Simulation summary

Compound & Symmetry & System & Method & Remark & Result \\
\hline
Hg3STe2 & No. 36 & - & PET-OMAD-S (machine-learned potential) & - & shear modulus (VRH average) 13.09 GPa; polycrystalline Young's modulus (Hill) 35.86 GPa; ν_H 0.370; longitudinal acoustic velocity (polycrystalline average) 2.836 km s⁻¹; v_t (polycrystal) 1.288 km s⁻¹; Θ_D (elastic) 137.3 K \\
MgPb2I6 & C2/m & - & rVV10 & - & lowest Γ-point phonon frequency excluding acoustic modes (imaginary reported as negative) 13.39 1/cm \\
ZnCu2 & No. 227 & - & HSE12s & - & volume 13.6 Å³/atom \\
TaMoCuPt & Pmmm & - & PBEsol & - & electronic DOS in a window of about ±0.2 eV centered on the Fermi energy 0.925 states/eV per atom; mean magnitude of the group velocity on the Fermi surface 3.815 10⁵ m/s; shear modulus (VRH average) 86.12 GPa; polycrystalline Young's modulus (Hill) 231.3 GPa; ν_H 0.343; longitudinal acoustic velocity (polycrystalline average) 4.890 km s⁻¹ \\
PbGe4 & R3m & - & optB88-vdW & doubtful: it includes the strain energy of another functional's geometry & formation energy 0.17 eV atom⁻¹ \\
InGe2Sb & I-42d & - & LDA & - & formation energy 0.12 eV atom⁻¹ \\
Mn3Fe5 & No. 155 & - & HSE06 & - & calculated energy band gap 0.00 eV \\
HfV2O4 & I41/amd & - & PET-OMat-S (machine-learned potential) & - & lowest Γ-point phonon frequency excluding acoustic modes (imaginary reported as negative) -142.4 1/cm \\
La2RuSe & No. 166 & - & MACE-MPA-0 (machine-learned potential) & - & c44 12.20 GPa; ν_H 0.391; longitudinal acoustic velocity (polycrystalline average) 3.436 km s⁻¹; v_t (polycrystal) 1.454 km s⁻¹; Θ_D (elastic) 162.1 K \\
KInC2O6 & No. 148 & (0001) biaxial strain, ε = -0.8% & r²SCAN & without LO-TO splitting & highest-frequency Γ mode without LO–TO splitting 1418 1/cm \\
In3Ga3As4Bi2 & No. 156 & - & PBEsol & - & volume 28.4 Å³/atom \\
Na5CuO4 & No. 12 & - & r²SCAN & doubtful & ε(0) 7.8 \\
NaLaHgBr6 & No. 149 & at 1 gigapascals & TM & - & volume 31.2 Å³/atom \\
BaSe2S & P-421m & -2% uniaxial strain along [100] & mBEEF & - & volume 29.4 Å³/atom \\
Ca6HfSe7S & No. 107 & - & MACE-MPA-0 (machine-learned potential) & - & volume 27.4 Å³/atom \\
MgY4Se7 & No. 8 & - & LDA & - & formation energy -1.81 eV atom⁻¹ \\
Sc5Cr & Cmmm & - & LDA & not the ground state & calculated energy band gap 0.00 eV \\
SrPbV2O8 & No. 147 & in the unit cell of SrGeV2O8 & LDA+U & - & calculated direct band gap 2.814 eV \\
BaRhAsO6 & No. 149 & - & LDA+SOC & - & magnetization M 0.00 μ_B/atom \\
YZr4O9 & No. 1 & at 5 gigapascals & r²SCAN & - & cell length a 5.158 Å; cell length b 5.991 Å; c 6.277 Å; theoretical density 5.939 g/cc; average nearest-neighbour interatomic distance 2.096 Å; shortest O–neighbor distance in the first coordination shell 2.026 Å \\
HfZrSe3Te & P3m1 & +2% biaxial strain in the (0001) plane & LDA & - & calculated energy band gap 0.00 eV \\
hexagonal yttrium disilicide & - & - & PBEsol & - & lowest Γ-point phonon frequency excluding acoustic modes (imaginary reported as negative) 139.9 1/cm \\
BaSrZn4 & No. 44 & - & r²SCAN & - & λ_e-ph 0.607; mean free path of electrons at 300 K 4.040 nm \\
Ga4AlAs2Sb3 & Cm & - & LDA & - & effective mass of electrons 0.03 m_e \\